Computed values

At the r2SCAN+rVV10//rev-vdW-DF2 level, CH3OH adsorbed on Mo(321) (remark: the same calculation in rev-vdW-DF2 missed its lab check) shows an adsorption energy E_ads (negative = bound) of -1.20 eV and a formation energy referenced to gas-phase CH₄, H₂O and H₂ of 0.08 eV.
According to r2SCAN+rVV10, polar orthorhombic (Pca21) ZrO₂ with Ga on 6.25% of the cation sites and compensating vacancies on 1.56% of the O sites ((111) film, εxx = εyy = +1%, single SQS cell (Zr₃₀Ga₂O₆₃)) has a unit-cell volume per cation site of 34.04 Å3, a mean polar displacement of the anions from their fluorite sites of 0.233 angstrom and a σ∥ (mean in-plane stress, tensile positive) of 2.5 GPa.
According to r²SCAN, C(O) in wurtzite beryllium monoxide (P6₃mc) (remark: this charge state isn't settled) has a carbon Bader net charge at a total defect charge of -2 of -3.21 e.
At the transition-state theory on rev-vdW-DF2//r2SCAN+rVV10 level, tricarbonyl(trimethylenemethane)ruthenium adsorbed on a full inhibitor layer of ethanol (bound by EtOH + OH* → C2H5O* + H2O; 4.7 per nm²), less one molecule per cell, on OH-terminated amorphous Ta₂O₅ (4.7 OH nm⁻²) (1.27 nm² supercell, gas pressure 10 Pa) (remark: not checked against measurements; one patch of a glass that a learned potential made; the slab has a lower form; with estimated vibrations) shows a log10 of the equilibrium site occupancy (fraction of sites) by the intact molecule at 250 °C, neglecting reactions of -9.3.
At the LAK on r2SCAN geometries level, a Zn atom (bonded to 4 O; 3.27 Å from the defect) at an O vacancy holding two H (charge 0; as two H on metals; the missing O was bonded to 2 Ga and 1 Zn; nearest metals Ga at 1.9 Å, Zn at 2.1 Å, Ga at 2.5 Å, Ga at 3.1 Å and Zn at 3.4 Å) in amorphous InGaZnO₄ (remark: such values missed their lab check; a learned potential made the glass) shows a nuclear quadrupole coupling constant C_Q of ⁶⁷Zn of 25.6 MHz.
According to optB86b-vdW on r2SCAN geometries, Mo(Al) in copper dialuminide (I4/mcm) (element-rich limits at μi = μi(pure element) or where a vacancy formation energy reaches zero, other compounds neglected) (remark: not checked against measurements) has a dissolution energy of Mo from bulk Mo (Cu-rich) of 0.64 eV and a dissolution energy of Mo from bulk Mo (Al-rich) of 0.88 eV.
At the r2SCAN-D4//PBE0-D3(BJ) level, the gas-phase reaction Co(dmap)3 + H2O → Co(OH)(dmap)2 + Hdmap (dmap: 1-dimethylamino-2-propoxo) (remark: not checked against measurements; the saddle lies below the separated products; a ground state's spin is unsure; the barrier from the reactants' complex may be much higher) shows a ΔH‡ (298 K), one step, relative to separated reactants of 3.2 kJ mol⁻¹.
According to r2SCAN+rVV10, a shorted capacitor of polar (Pca21) Hf0.5Zr0.5O2 (111) between Rh(111) electrodes (8 cation planes thick, ordered alloy, fcc Rh strained to fit the film, abrupt single-domain model, polarization counted from cubic fluorite) (remark: not checked against measurements) has a zero-field Pz of the mid-film structure (cubic fluorite reference) of 33.1 μC/cm², a D-field in the middle of the film of 33.3 μC/cm², an out-of-plane strain εzz in the middle of the film (vs. bulk at the same in-plane lattice constants) of 0.0 % and an avg. out-of-plane polar cation–anion offset (bulk) of 0.17 angstrom.
According to LDA on rescaled PBEsol geometries, the step along [001] on the (110) surface of MoSi2 (C11b structure, unreconstructed, one layer high, from the vicinal (530) surface with terraces 9.0 Å wide) (remark: such dipoles came out smaller than the few measured ones) has a step-edge dipole p_step per unit cell along the step (positive if the work function drops) of -0.542 D.
At the transition-state theory on rev-vdW-DF2//r2SCAN+rVV10 (no better than guessing on published processes) level, the initial uptake of MoO2Cl2 after the inhibitor hexamethyldisilazane (100 Pa; a full layer wherever it stays) on clean Mo(110) vs. amorphous SiO₂ with 4.1 OH/nm² (precursor pressure of 10 Pa) (remark: this method missed its lab check on sticking probabilities; first steps on ideal surfaces, not a film's selectivity; one patch of a glass that a learned potential made; the reference surface relaxed to a lower form; the slab has a lower form; this approach missed its lab check on selectivity) shows a log10 of the relative uptake rate on Mo(110) versus SiO₂ at 250 °C of 14.7.
At the r²SCAN level, CsCl-type OsAl(110) under a thin melt-quenched TiN layer (layer of 43 atoms per nm², mean of 2 samples, 102 Å² surface cell) (remark: a learned potential made the layer; the bare face reconstructs in this cell) shows a mean Al-Ti bond length between added atoms and substrate of 2.71 angstrom, a mean Os-N bond length between added atoms and substrate of 2.12 angstrom and a mean Os-Ti bond length between added atoms and substrate of 2.87 angstrom.
According to scalar-relativistic LDA, a free pair of neutral yttrium and technetium atoms (lowest-energy state found, with respect to the isolated atoms) (remark: not checked against measurements) has a pair interaction energy at an interatomic distance of 0.7 Å of 813.8 eV, a pair interaction energy at an interatomic distance of 0.8 Å of 497.2 eV, a pair interaction energy at an interatomic distance of 0.9 Å of 300.5 eV, a pair interaction energy at an interatomic distance of 1 Å of 180.1 eV, a pair interaction energy at an interatomic distance of 1.1 Å of 107.7 eV and a pair interaction energy at an interatomic distance of 1.2 Å of 63.74 eV.
According to LDA, O-deficient, La-doped monoclinic Hf₀.₇₅Zr₀.₂₅O₂ (P21/c), 12.5% of cation sites holding La and 3.12% of O sites empty for charge neutrality (fully relaxed Hf₂₁Zr₇La₄O₆₂ supercell, one special quasi-random structure) has an orientationally averaged static dielectric constant, clamped cell of 18.9, a minimum principal static dielectric constant (clamped, constant strain) of 16.3, an intermediate principal static κ at fixed strain of 19.4 and a highest principal component of the static clamped-strain permittivity of 20.9.
At the r²SCAN level, interstitial O in amorphous In-Ga-Zn oxide (In:Ga:Zn = 1:1:2) (at a site where it rests at charge 0 as a peroxide ion, with O bonded to Ga at 2.13 Å, Zn at 2.16 Å, In at 2.22 Å, and O bonded to Ga at 1.91 Å, Zn at 2.10 Å, Zn at 2.11 Å, Fermi level at the conduction band minimum, against ½O2) (remark: a learned potential made the glass; not checked against measurements, and a related check on crystals missed; one site in one model; includes a lasting rearrangement of the glass) shows a formation energy at charge -2 of -0.32 eV.
According to rev-vdW-DF2, subsurface interstitial H under the Si-terminated Mo3Si(110) surface (1.5 H atoms/nm², most stable site 2.15 to 4.3 Å deep) (remark: this method missed its lab check on pure metals) has an energy change per hydrogen atom absorbed from H₂ gas (negative if energy is released) of 0.92 eV and an E_rel with respect to H_ads of 1.02 eV.
According to transition-state theory on PBE0-D3(BJ), the gas-phase reaction Sn(iPr)(NMe2)3 + HF → SnF(NMe2)3 + C3H8 (remark: not checked against measurements; the barrier from the reactants' complex may be much higher) has a common logarithm of the pseudo-unimolecular rate constant in s⁻¹ at 200 °C with the co-reactant at 100 Pa of -6.9, a common logarithm of the pseudo-unimolecular rate constant in s⁻¹ at 300 °C with the co-reactant at 100 Pa of -5.2 and a common logarithm of the pseudo-unimolecular rate constant in s⁻¹ at 400 °C with the co-reactant at 100 Pa of -4.0.
At the GGA-PBEsol level, Ce-doped polar orthorhombic ZrO₂ (Pca2₁) with Ce on 6.25% of cation sites ((001) thin film, in-plane biaxial strain -2%, one Zr₃₀Ce₂O₆₄ quasirandom supercell, homogeneous ferroelectric switching along the polar/spacer layer-exchange path) (remark: the same calculation in r2SCAN+rVV10 missed its lab check; real films switch at far lower fields) shows an intrinsic Ec from the steepest slope of the path (forward) of 8.2 MV/cm and a theoretical intrinsic coercivity from the steepest slope of the polarization-reversal path, backward of 8.2 MV/cm.
According to ωB97M-V without VV10//ωB97X-D3(BJ), gaseous CFBr2 (name: dibromofluoromethyl radical) has a permanent electric dipole moment of 0.57 D.
According to ωB97M-V/SMD//B3LYP-D4, the transition state in the aqueous oxidation of the Si-Si bond of SiH3-SiH3 (a cluster model of silicon) by H2O2 with HF (3 further explicit waters, etchant at 1 mol/L, its parts already together, one-step oxidation; at this point: 2 Si-O bonds form, Si-Si breaks, O-O breaks and 4 H transfers) has a Si–Si(leaving group) Wiberg bond index of 0.74, an IAO net charge q(Si) of the central atom of 0.64 e, a partial charge on the leaving silicon from intrinsic atomic orbital analysis of 0.33 e and a Si-O Wiberg bond order (forming bond) of 0.44.
According to r2SCAN+rVV10, the band of the rock of CH3 bonded to N (mixed with the antisymmetric N-C stretch of CH3 bonded to N; skeletal bend at Hf bonded to N and six O; the 3rd highest in wavenumber of 3 such; one mode per cell) at the reacting site after the step SiMe3(NMe2) → SiMe3* + NMe2* on bare (-111) surface of monoclinic HfO₂ (lateral cell size 1.3 nm²) (remark: not checked against measurements; the product may have lower forms) has an integrated IR absorption intensity per cell, polarised along the surface normal of 1.4 km/mol.
At the RPBE//rev-vdW-DF2 level, CHCHO* → CHCO* + H* on Rh(211) (remark: not checked against measurements) shows a surface reaction energy ΔE, each adsorbate in its own cell of -0.29 eV.
According to r2SCAN+rVV10, OH adsorbed on Ir(111), with a quarter layer of O in fcc hollows (2×2) (coverage 0.98 per nm², intact) has a Q_Bader(adsorbate), net of -0.40 e, a change in surface work function due to the adsorbate of 0.04 eV and an absolute net spin population of the adsorbate from Hirshfeld analysis of 0.00 μ_B.
According to r2SCAN ΔSCF, La(Hf) in hafnium(IV) silicate (I4₁/amd) (charge -1, atom: O with 1 Si at 1.60 Å, 1 Hf at 2.14 Å and 1 La at 2.31 Å, 2.3 Å from the defect) (remark: such values missed their lab check) has an O 1s binding energy shift with respect to the pristine bulk of -0.72 eV, an O 1s BE shift due to initial-state effects, relative to the perfect lattice of -0.79 eV and a screening contribution to the O 1s binding-energy shift with respect to the pristine crystal of 0.07 eV.
At the scalar-relativistic ωB97M-V level, a free pair of neutral copper and cadmium atoms (lowest-energy state found, with respect to the isolated atoms) (remark: not checked against measurements) shows a pair interaction energy at an interatomic distance of 2.2 Å of -0.096 eV and a pair interaction energy at an interatomic distance of 2.4 Å of -0.474 eV.